Calculated properties

r2SCAN gives NaHHf$_2$O$_5$ (#8) an electron effective mass m* of 0.64 m_e.

rigid-ion Morse (force field) predicts that Sn$_2$SiGeO$_8$ (#47) (+0.5% biaxial strain in the (001) plane) has a strain energy per atom of 0.926 meV/atom and an average in-plane normal stress (+ tensile, − compressive) of 2.823 GPa.

MS2 gives Zr$_2$P$_3$I$_3$ (#6) (remark: doubtful: it includes the strain energy of another functional's geometry) a formation energy from the elements of -0.55 eV atom⁻¹.

As measured, unstrained CrSi2 (C40, P6222) has a band gap of 0.35 eV (single crystal). GW (G0W0@PBE) predicts that CrSi$_2$ (#181) (+2.4% uniaxial strain along [0001], other dimensions held) has a calculated band-gap energy of 0.54 eV.

WC predicts that B2 RuSc (Pm-3m) has a N(E) within ~0.2 eV of E$_F$ of 0.887 states/eV per atom and an average Fermi velocity of 5.352 10⁵ m/s.

MACE-MPA-0 (machine-learned potential) gives Tl$_2$SnCl$_6$ (#225) (-1.2% biaxial strain in the (001) plane) a strain energy per atom of 0.411 meV/atom and an average in-plane normal stress (+ tensile, − compressive) of -0.196 GPa.

PBE+D3(BJ) gives 4Hb-TaSe$_2$ (#194) a N(E) within ~0.4 eV of E$_F$ of 0.535 states/eV per atom.

PBE gives ordered Hf$_{0.5}$Zr$_{0.5}$O$_2$ (#88) (-0.5% uniaxial strain along [001]) a mean transverse strain ε$_{trans}$ of 0.049 %.